Simulation summary

GaAl5PAs5 (P3m1), +1.2% biaxial strain in the (0001) plane by GGA-PBEsol => strain energy per atom 3.285 meV/atom, mean in-plane stress (negative in compression) 1.924 GPa
Ga2InN4Sc (R-3m), (0001) biaxial strain, ε = +1.2% by r²SCAN => strain energy per atom 4.587 meV/atom, mean in-plane stress (negative in compression) 5.774 GPa